Calculations on the band of the antisymmetric Hf-N stretch of N bonded to two C and Hf (mixed with the rock of CH3 bonded to N; symmetric N-C stretch of CH3 bonded to N; 2 modes per cell) at the reacting site after the step Ge-H* + Hf(NMe2)4 → Ge-Hf(NMe2)3* + HNMe2 on H–Ge(100)(2×1) with one Ge–H bond per dimer atom (1.3 nm² cell) with rev-vdW-DF2 (remark: not checked against measurements; the product may have lower forms) yield an IR intensity per cell from the dynamic dipole normal to the surface of 1.0 km/mol.
Calculations on [Cd(C4H5O6)(H2O)6]⁺ in aqueous solution (capped trigonal prismatic, singlet, ligand bound by 1 carboxyl O, protonated at alcohol O ×2 and carboxyl O; ligand, in any protonation state: L-tartrate) with ωB97M-V/SMD//B3LYP-D4 with no outer waters yield a highest occupied MO energy of -10.214 eV, an orbital energy of the possibly diffuse LUMO of 0.392 eV, a gas-to-solution transfer energy (continuum solvent model) of -372.0 kJ mol⁻¹ and a dipole moment relative to the centre of mass of 14.78 D.
With HISS, we obtain for interstitial hydrogen near the Si4O5N2/Si(001) heterointerface (1.3 Å into the Si from interface 1, bonded to 1 N at charge +1, bonded to 1 Si at charge -1, Fermi level at the VBM of Si, against H2 molecules) (remark: one site in one model; not checked against measurements) a ΔHf (q = -1) of 2.11 eV.
Calculations on heavily sulfur-doped 3C-SiC (F-43m) with 1.56% silicon-site substitution (7.6×10²⁰ cm⁻³) (periodic array of neutral dopants, at the undoped r2SCAN lattice, site symmetry -43m, no spin-orbit coupling) with LAK on r²SCAN geometries (remark: not checked against measurements; another form is close in energy, and other methods may prefer it) yield an EF − E_CBM of 0.555 eV.